Simulation summary

r²SCAN gives Ag1 Cu1 K1 O4 in #12 (wavelength: 633, thickness: 10) a colour coordinate b* of -17, a chroma C* of 17, a solar absorptance of a flat surface of 78 %, a luminous transmittance T_lum at a film thickness of 10 nm of 82 % and a width of the energy window where the principal components of Re ε differ in sign of 0.67 eV.